First-principles data

compound & case & functional & remark & Bader charge of the hydrogen atom [e] \\
\hline
one H trapped in an O vacancy in amorphous InGaZnO$_{4}$ & one H–Ga bond (1.63 Å) and one H–Zn bond (1.77 Å), first O neighbour of H at 2.70 Å, defect in the 0 charge state & r²SCAN & a learned potential made the glass & -0.43 \\